formula	method	remark	result
amorphous 63.2HfO2-14.9Al2O3-21.8BaO (mol%)	r²SCAN+rVV10	a learned potential made the glass	gravimetric density 7.115 g/cm3; elastic modulus 105 GPa; avg. CN of cations 6.04; mean bond length 2.223 Å; per-atom formation energy -3.54 eV atom⁻¹
amorphous 40.6In2O3-55.1SnO2-4.3Ga2O3 (mol%)	r²SCAN+rVV10	a learned potential made the glass	gravimetric density 6.688 g/cm3; elastic modulus 115 GPa; avg. CN of cations 5.65; mean bond length 2.108 Å; per-atom formation energy -1.79 eV atom⁻¹
amorphous In76W14Zn10 oxide	r²SCAN+rVV10	a learned potential made the glass	gravimetric density 6.860 g/cm3; elastic modulus 97.5 GPa; avg. CN of cations 5.51; mean bond length 2.104 Å; per-atom formation energy -1.87 eV atom⁻¹
amorphous Ge23Se50Te27	r²SCAN+rVV10	a learned potential made the glass	gravimetric density 4.634 g/cm3; elastic modulus 16.7 GPa; mean coordination number 2.48; mean bond length 2.475 Å; per-atom formation energy -0.0968 eV atom⁻¹